We ran r²SCAN+rVV10 on rev-vdW-DF2 geometries on an ordered monolayer of the carboxylic acid C13H10O2 (R-COOH → RCOO* + ½ H2, R = biphenyl-4-yl) on bare Ta(110) (3.72 molecules per nm², 2 per cell) (remark: not checked against measurements; a carboxylate has bent over, and binds through its carbon too) and found that its grafting energy per molecule from the vapour onto the ungrafted surface (favourable when negative) is -4.43 eV.
We ran LDA on rescaled PBEsol geometries on the (322) surface of W [Im-3m] (unreconstructed, vicinal to (211)) (remark: not checked against measurements) and found that its work function φ is 4.5 eV. As measured, W (Im-3m) has a work function of 4.6 eV (polycrystal, approximate value).
When the reaction PH2C(CH3)3(g) → PHC(CH3)3* + H* (dissociative adsorption) at the two atoms of one dimer (bare As and bare As) on clean AlAs(001) with a c(4×4)β surface reconstruction (dimer in the middle of its block, 1.28 nm² surface cell) is calculated with rev-vdW-DF2//r²SCAN+rVV10 (remark: r2SCAN+rVV10 missed its lab check on barriers; other bonds change too), the Ea,rev is 0.47 eV.
When the band of the rock of CH2 bonded to C and two Ru (mixed with the wag of CH2 bonded to C and two Ru; twist of CH2 bonded to C and two Ru; the highest in wavenumber of 3 such; one mode per cell) at the reacting site after the step Et* → CH2=CH2* + H* (earlier: Et is adsorbed alone) on bare Ru(0001) (1.0 nm² cell) is calculated with rev-vdW-DF2 (remark: such values missed their lab check in r2SCAN+rVV10; the product may have lower forms), the ν̃_harm is 1084 1/cm.
We ran HSE06-D3(BJ)//r²SCAN+rVV10 on the reaction O-AlMe2* + MeOH → O-AlMe(OMe)* + CH4 (co-reactant's ligand exchange; following O-H* + AlMe3 → O-AlMe2* + CH4; the grafted Al is bonded to one O and one OH of the surface) on α-cristobalite SiO2(101) with a single-silanol surface concentration of 4.9 × 10¹⁴ cm⁻² (slab area 1.63 nm² per cell) and found that its calculated thin-slab Eg including surface states prior to reaction is 5.93 eV, its energy of the slab's highest occupied state with respect to vacuum prior to reaction is -7.30 eV, its lowest unoccupied eigenvalue of the slab prior to the step (E_vac = 0) is -1.37 eV, its calculated E_gap (thin slab, incl. surface states, TS) is 6.51 eV, its calculated thin-slab Eg including surface states after reaction and desorption of any gaseous byproduct is 7.26 eV and its highest occupied level of the slab relative to the vacuum level after the reaction and removal of any gaseous product is -8.38 eV.
When substitutional lanthanum on the hafnium site next to substitutional nitrogen on the oxygen site in monoclinic hafnium dioxide (charge -1, spin 1/2, on the O site with 4 Hf at a mean 2.20 Å, about C1 symmetry, nucleus: O with 4 Hf at 2.11 to 2.32 Å, 2.58 Å from the atom with the most spin) is calculated with DD-PBE0 on HSE06 geometries (remark: this charge is never the stable one), the isotropic part of the ¹⁷O hyperfine tensor is -14.8 MHz, the ¹⁷O anisotropic hfi parameter (A∥ − a)/2 is -5.74 MHz, the ¹⁷O nuclear quadrupole coupling e²Qq/h is -0.82 MHz and the spin density integrated over the atom's Voronoi cell is 0.033 electrons.
When an O atom (bonded to 1 In and 2 Ga at 1.84 to 2.22 Å) in indium gallium oxide (amorphous, 1 In per 2 Ga) (non-defective cell, melt-quench realization 6) is calculated with DFT (r2SCAN) (remark: such values missed their lab check; a learned potential made the glass), the ¹⁷O quadrupolar coupling constant C_Q is 4.66 MHz and the asymmetry parameter η of the electric field gradient tensor is 0.74.
When Si on C's site next to interstitial H in 4H-SiC [P63mc] (in its lowest form at each charge) is calculated with DFT (r2SCAN) (remark: not checked against measurements), the transition level ε(+1/-1) measured from the VBM is 1.45 eV, the d(ET − EV)/dp, +1/-1 level is 7 meV/GPa and the ∂(E_CBM − ε(+1/-1))/∂P is -5 meV/GPa.
We ran DFT (r2SCAN) on an O atom (bonded to 2 Ga and 2 Zn; to 2 Ga and 1 Zn without the defect; 3.93 Å from the defect) at interstitial H (charge +1; as a hydroxyl; nearest metals Ga at 2.4 Å, Ga at 2.4 Å, Zn at 2.5 Å, Zn at 2.6 Å and Zn at 2.9 Å) in gallium zinc oxide (amorphous, 1 Ga per 1 Zn) (remark: not checked against measurements; a learned potential made the glass; without the cell's charged background, about 0.2 eV higher per unit of positive charge; with the core hole its sign may differ) and found that its initial-state O 1s core-level shift (CLS) from the mean O binding energy in the defect-free film is 0.86 eV and its defect-induced initial-state shift in the O 1s binding energy of the same atom is 0.61 eV.
When a nickel interstitial in MgO (magnesia) (at the global minimum of its migration energy profile) is calculated with DFT (r2SCAN) (remark: a rival form or path lies close; not checked against measurements), the charge-state +2 relaxation volume, Fermi level pinned to the valence band edge is 23.6 Å3 and the relaxation volume ΔV_rel of the +2 charge state, Fermi energy at the conduction band edge is 43.2 Å3.
When gaseous Ti((CH3)3CNH)(CH3)Cl2 is calculated with ωB97X-D3(BJ), the molecular dipole moment is 3.73 D.
When a C atom (bonded to 1 C at 1.57 Å and 3 Si at 1.93 to 1.95 Å; 1.7 Å from the defect's centre; 3.9 Å into the 4H-SiC from the interface) at a Si vacancy (charge +1; spin moment 1 μB; 5.3 Å into the 4H-SiC from the interface) in a stack of SiO2/4H-SiC(11-20) interface is calculated with PBEsol ΔSCF on HSE06 geometries (remark: atoms' shifts narrowly missed their lab check; one small model of the interface; atoms move off their sites), the C 1s initial-state shift referenced to the same atom without the defect is 1.06 eV and the final-state component of the C 1s CLS vs. the same atom in the defect-free cell is -0.07 eV.
We ran ωB97M-V/C-PCM//B3LYP-D4 on the reaction of the SiCN model cluster Si(CH3)3-NHSiH3 with OH⁻ and N(CH3)4⁺ in water that breaks the Si–N bond (3 additional explicit water molecules, 1 M preassociated etchant, associative pathway) (remark: this method missed its lab check) and found that its free energy of the pre-reaction complex with respect to the isolated reactants at 25 °C is 37.7 kJ mol⁻¹, its ΔG_TS1 relative to the sum of the isolated reactants (Si–O bond making, T = 25 °C) is 82.4 kJ mol⁻¹, its ΔG(INT) vs. separated reactants (adduct, 25 °C) is 82.9 kJ mol⁻¹, its ΔG‡ of the second TS (Si–N scission with H transfer, 25 °C) measured from the separated reactants is 87.7 kJ mol⁻¹ and its ΔG of the product complex vs. separated reactants (25 °C) is -21.7 kJ mol⁻¹.
When an O atom (of a hydroxyl; neighbours Ga at 1.87 Å (which has 4 O), In at 2.17 Å (6 O); H at 0.983 Å; 0.98 Å from the defect) at interstitial H (charge +1; as a hydroxyl; nearest metals Ga at 2.3 Å, In at 2.6 Å, In at 2.8 Å, Ga at 3.1 Å and In at 3.2 Å) in non-crystalline In–Ga–Zn oxide with [In]:[Ga]:[Zn] = 2:1:1 is calculated with LAK ΔSCF on r²SCAN geometries (remark: a learned potential made the glass; includes a lasting rearrangement of the glass; without the cell's charged background, about 0.2 eV higher per unit of positive charge), the O 1s core-level binding energy shift relative to the O average in the defect-free film is 1.74 eV.
We ran r²SCAN+rVV10 on the reaction O-H* + TiCl4 → O-TiCl3* + HCl (first ligand exchange) on GaAs(110) fully covered by OH on the top Ga sites and H on the top As sites, one per site (periodic surface cell, 1.35 nm²) (remark: this method missed its lab check on barriers; a lower path may exist) and found that its surface reaction barrier from the adsorbed reactant, E_act is 0.64 eV, its energy of the transition state above the separated reactants is -0.52 eV, its Eb,rev referenced to the adsorbed products is 0.43 eV and its overall activation energy, largest rise from any state to a later one, with desorption included is 0.64 eV.
We ran rev-vdW-DF2//r²SCAN+rVV10 on the etch step (*N)2(*NH)Si(OH) + HF(g) + NH3(g) → (*N)2(*NH)SiF + H2O(g) + NH3(g) (HF replacing OH, with NH3 as the proton's relay) on β-Si3N4(0001) with 6.0 OH and 6.0 NH per nm² (1.50 nm² cell) (remark: not checked against measurements; the surface is metastable, as it has a lower form) and found that its overall reaction energy (isolated reactants to isolated products) is -0.28 eV, its final-state energy relative to the separated reactants (products still adsorbed) is -1.34 eV and its energy to remove the two co-adsorbed product molecules to the gas phase is 1.06 eV.